Computed values

We ran PBEsol on VW (100) (space group Cmmm, No. 65) (10.7 Å slab) and found that its mean distance to the nearest neighbour is 2.575 Å, its distance between the film's outermost nuclei is 8.976 Å and its shortest distance between two atoms is 2.541 Å. When Hf2Co4Ga3 (110) (space group C2/m, No. 12) (11.1 Å slab) is calculated with r2SCAN (remark: doubtful), the mean distance to the nearest neighbour is 2.462 Å, the distance between the film's outermost nuclei is 9.925 Å and the shortest distance between two atoms is 2.409 Å. When CuBi3O6 (110) (space group P2/m, No. 10) (6.3 Å slab) is calculated with HSE06, the mean distance to the nearest neighbour is 1.993 Å, the distance between the film's outermost nuclei is 4.487 Å and the shortest distance between two atoms is 1.791 Å. We ran r2SCAN on La3Cu (100) (space group Pnma, No. 62) (3.5 Å slab) and found that its mean distance to the nearest neighbour is 2.889 Å, its distance between the film's outermost nuclei is 2.993 Å and its shortest distance between two atoms is 2.699 Å. We ran r2SCAN on Ac2Cu2O5 (001) (space group C2/m, No. 12) (9.8 Å slab) and found that its mean distance to the nearest neighbour is 2.015 Å, its distance between the film's outermost nuclei is 7.368 Å and its shortest distance between two atoms is 1.835 Å. We ran r2SCAN on the (11-20) surface of SrCu3 (space group R-3m) (4.2 Å film) and found that its mean distance to the nearest neighbour is 2.530 Å, its distance between the film's outermost nuclei is 2.111 Å and its shortest distance between two atoms is 2.366 Å. We ran PBEsol on a (100)-oriented slab of Hf4Ru3Ir (~11 Å thick ({110} of the parent cubic lattice), outermost Ru replaced by Co) and found that its mean distance to the nearest neighbour is 2.677 Å, its height between the outermost atoms is 9.163 Å and its distance from a replaced site to the nearest atom of the rest of the film is 2.498 Å. We ran r2SCAN on Nb2Co (101) (space group I4/mcm, No. 140) (5.7 Å slab) and found that its mean distance to the nearest neighbour is 2.485 Å, its distance between the film's outermost nuclei is 4.236 Å and its shortest distance between two atoms is 2.432 Å. When Ti4Mo (100) (space group I4/m, No. 87) (10.7 Å slab) is calculated with r2SCAN, the mean distance to the nearest neighbour is 2.639 Å, the distance between the film's outermost nuclei is 9.633 Å and the shortest distance between two atoms is 2.579 Å. We ran PBEsol on a (110)-oriented slab of HfAu2Zn (≈9 Å thick, Hf → Zr substitution at the outermost Hf sites) and found that its mean distance to the nearest neighbour is 2.757 Å, its height between the outermost atoms is 7.278 Å and its distance from a replaced site to the nearest atom of the rest of the film is 2.793 Å. When Ba2Zn2PAsO (010) (space group Cm, No. 8) (4.0 Å slab) is calculated with r2SCAN, the mean distance to the nearest neighbour is 2.235 Å, the distance between the film's outermost nuclei is 2.240 Å and the shortest distance between two atoms is 1.969 Å. When Ge6SiC (11-20) (space group R3m, No. 160) (3.8 Å slab) is calculated with r2SCAN, the mean distance to the nearest neighbour is 2.186 Å, the distance between the film's outermost nuclei is 2.867 Å and the shortest distance between two atoms is 1.805 Å.